{"formula": "CaCe2ZrO6", "sg": "R-3, No. 148", "xc": "MACE-MPA-0 (machine-learned potential)", "volume [Å³ per atom]": 16}
{"formula": "Zn6Te5S", "sg": "Cm, No. 8", "case": "+1% equibiaxial strain in (001)", "xc": "r2SCAN+D3(BJ)", "longest distance from Te to its first shell of neighbours [Å]": 2.826, "strain normal to the (001) plane [%]": -0.676}
{"formula": "InAl2As3", "sg": "Imm2, No. 44", "case": "-2.4% equibiaxial strain in (001)", "xc": "DFT-LDA", "computed smallest direct gap [eV]": 0.947}
{"formula": "YNiMnZn", "sg": "R3m, No. 160", "xc": "r2SCAN+SOC", "density of states within about 0.2 eV of the Fermi level [states/eV per atom]": 0.527, "largest spin moment on one atom [μB]": 3.780, "largest orbital moment on one atom, in size [μB]": 0.019}